Simulation summary

1. monoclinic Pd2Pt3In2 (space group C2/m): r²SCAN reflectance at 450 nm 53 %, reflectance at 550 nm 57 %, reflectance at 633 nm 60 %, reflectance at 650 nm 61 %
2. orthorhombic Sc2PtGa3 (space group Pmm2): r²SCAN reflectance at 450 nm 50 %, reflectance at 550 nm 52 %, reflectance at 633 nm 56 %, reflectance at 650 nm 56 %
3. monoclinic Ca3Ir2As4 (space group C2/m): r²SCAN reflectance at 450 nm 42 %, reflectance at 550 nm 44 %, reflectance at 633 nm 44 %, reflectance at 650 nm 44 %
4. cubic ScMg2Pd (space group F-43m): r²SCAN reflectance at 450 nm 44 %, reflectance at 550 nm 49 %, reflectance at 633 nm 45 %, reflectance at 650 nm 44 %